Calculated properties

crystal & space group & theory & result \\
\hline
FeRh$_5$Ga$_6$ & Immm, No. 71 & r2SCAN & number of electrons in occupied 3d states per Fe atom 7.0; centre of gravity of the occupied Fe 3d states with respect to the Fermi energy -1.72 eV; number of electrons in occupied 4d states per Rh atom 8.4; centre of gravity of the occupied Rh 4d states with respect to the Fermi energy -3.06 eV; number of electrons in occupied 4s states per Ga atom 1.0; centre of gravity of the occupied Ga 4s states with respect to the Fermi energy -8.04 eV \\
P11I3 & Cm & r²SCAN+rVV10 & number of electrons in occupied 3p states per P atom 3.3; number of electrons in occupied 5p states per I atom 5.0; occupied I 5p band center relative to the valence band maximum -2.51 eV \\
RhGe$_4$P$_4$ & P1, No. 1 & r2SCAN & number of electrons in occupied 3p states per P atom 3.5; centre of gravity of the occupied P 3p states with respect to the Fermi energy -5.07 eV \\
Zr$_2$CoBi & P2$_1$/m, No. 11 & r2SCAN & number of electrons in occupied 4d states per Zr atom 3.1; centre of gravity of the occupied Zr 4d states with respect to the Fermi energy -1.98 eV; number of electrons in occupied 3d states per Co atom 7.8; centre of gravity of the occupied Co 3d states with respect to the Fermi energy -2.21 eV; number of electrons in occupied 6s states per Bi atom 1.6; centre of gravity of the occupied Bi 6s states with respect to the Fermi energy -11.76 eV \\
NaNdS$_2$ & R$\bar{3}$m, No. 166 & r2SCAN & number of electrons in occupied 5d states per Nd atom 1.8; number of electrons in occupied 3p states per S atom 4.9; occupied S 3p band center relative to the valence band maximum -1.31 eV \\
Y$_2$NiGe$_6$ & Cmmm, No. 65 & r2SCAN & number of electrons in occupied 4p states per Ge atom 2.7; centre of gravity of the occupied Ge 4p states with respect to the Fermi energy -3.33 eV \\
Ti2Pd3Sb & C2/m & r2SCAN & number of electrons in occupied 5p states per Sb atom 3.6; centre of gravity of the occupied Sb 5p states with respect to the Fermi energy -4.43 eV \\
Ni2MnSi & P4/mmm & r2SCAN & number of electrons in occupied 3d states per Ni atom 8.8; centre of gravity of the occupied Ni 3d states with respect to the Fermi energy -2.63 eV; number of electrons in occupied 3d states per Mn atom 5.7; centre of gravity of the occupied Mn 3d states with respect to the Fermi energy -3.18 eV; number of electrons in occupied 3p states per Si atom 3.2; centre of gravity of the occupied Si 3p states with respect to the Fermi energy -4.93 eV \\